Within rev-vdW-DF2, adsorbed NH2 on the Si-terminated (112) surface of tetragonal MoSi2 (simulation cell of 1.24 nm² in the surface plane) (remark: not checked against measurements; the surface itself rearranges; may be far too high, as forms that rebuild the surface were set aside) is found to have an E_f per adsorbate at 16.1 nm⁻² (average, referenced to NH3(g) and H2(g)) of -0.19 eV.
A Mo_Si center in GeSi3 (P-4m2) (ordered alloy, 1c site with 4 Si nearest neighbors at an average distance of 2.36 Å) was studied in DD-RSH-CAM (remark: less sure for a partly filled d or f shell; a charge may not be stable; this method missed its lab check), where its charge-state transition level (0/-1) referenced to the VBM equals 0.89 eV and its charge-state transition level (0/-1) under the CBM equals 0.00 eV.